{"compound": "C diffusion along the Σ5 (001) twist grain boundary in bcc Mo", "method": "RPBE", "remark": "the same calculation in r2SCAN missed its lab check", "E(substitutional C) − E(most stable C state there) [eV]": 2.21, "energy difference between interstitial C and the most stable state of C there [eV]": 0.00}